DFT results

[TASK] an O vacancy with 2 N in place of 2 O beside it near the interface of amorphous HfO2 on amorphous In2O3, 2.0 Å into the amorphous HfO2 from interface 1 (remark: one site in one model; shallow levels aren't counted; a nearby site is lower; a lower state of another sort isn't counted; includes a wider rearrangement of the stack): stable charge with the Fermi level at the VBM of amorphous In2O3 = 4 e, stable charge with the Fermi level at the CBM of amorphous In2O3 = 0.00 e